PBEsol gives monoclinic PbMg3SrN4 [Cm] (uniaxial strain ε = -1.5% along [001]) a me* of 0.10 m_0.
r2SCAN predicts that NbTa5Mo6 [Immm] has a longest Nb–neighbour distance in the first coordination sphere of 2.784 Å.
HSE06 gives tetragonal FeBiO3 (uniaxial strain ε = +3% along [100]) a magnetic moment per atom of 0.00 μB per atom. As measured, FeBiO3 (perovskite) has a saturation moment per atom of 0.01 μB (in a saturating field, 5 K, weak ferromagnetism of canted antiferromagnet, epitaxial film, SQUID magnetometry).
r2SCAN predicts that ScPt2Ni [I4/mmm] has a formation energy from the elements of -0.84 eV per atom.